Compound  Space group  System  Method  Remark  Result
Hf2SiO  P63/mmc  +0.5% biaxial strain in the (0001) plane  r2SCAN  -  lattice parameter a 3.044 Å; cell parameter along the c axis 14.53 Å; volumetric mass density 11.43 g/cm³; average nearest-neighbor distance ⟨d_NN⟩ 2.424 Å; shortest bond length from Si to its first coordination sphere 2.762 Å; distance from Si to its farthest first-shell neighbor 3.044 Å
C6 Nb1 Ru1 W4  P-6m2, hexagonal  -  HSE06  doubtful: it includes the strain energy of another functional's geometry  E_f -0.05 eV atom⁻¹
C1 Ge3 Hf1 Nb1 Si2  Cm, monoclinic  -  MACE-MPA-0 (machine-learned potential)  -  min. optical phonon freq. at Γ (imag. as negative) 45.56 cm⁻¹
PtAg3  Pm-3m  +2% uniaxial strain along [001], other dimensions held  PBEsol  -  min. optical phonon freq. at Γ (imag. as negative) 110.5 cm⁻¹
La1 Sb1 Y1  P4/nmm, tetragonal  -  HSE06  -  density of electronic states g(E) within roughly 0.4 eV on either side of the Fermi level 0.656 states/eV per atom
Bi2 Rh2 S1 Se1  P2₁, monoclinic  -  r2SCAN  -  V/N 20.5 Å³/atom
BePb4SSe4  R3m  -  PET-OMat-S (machine-learned potential)  -  V/N 32.8 Å³/atom
Mg1 Nb1 Ti1  Imm2, orthorhombic  -  LDA  doubtful: it includes the strain energy of another functional's geometry  E_f 0.21 eV atom⁻¹
Cd1 Cu2 Ge1 S2 Te2  Fmm2, orthorhombic  -  PBEsol  -  E_f -0.24 eV atom⁻¹
B1 In1 Zr3  Pm-3m, cubic  -  PBEsol  -  min. optical phonon freq. at Γ (imag. as negative) 122.0 cm⁻¹; electron mean free path at 300 K 2.366 nm
InGaTeS5  P1  -  LDA  doubtful: it includes the strain energy of another functional's geometry  E_f -0.39 eV atom⁻¹
GeSb4Se7  P-3m1  +4.5% shear strain between [1-100] and [0001]  HSE06  -  calculated minimum direct energy gap 0.356 eV
Al1 Ti6 Zn1  Pm-3, cubic  -  HSE06  -  V/N 16.3 Å³/atom
Cd1 S2 Zn1  P3m1, trigonal  -  PBEsol  without LO-TO splitting  highest phonon wavenumber at q = 0 (without LO–TO splitting) 325 cm⁻¹
LaPtNiSi  R3m  on the lattice of LaPtNiAl  r2SCAN  -  calculated VBM–CBM gap 0.00 eV
C2 F4 Lu1 Sc3  Cm, monoclinic  -  r2SCAN+D3(BJ)  doubtful  hole conductivity effective mass (directional harmonic mean) 1.022 m_0